| crystal | space group | functional | volume [Å³/atom] |
|---|---|---|---|
| tetragonal CSi3 | P-4m2, tetragonal | SCAN+rVV10 | 15 |
| rhombohedral Mo2Co3 | R-3m, rhombohedral | DFT-PBEsol | 12 |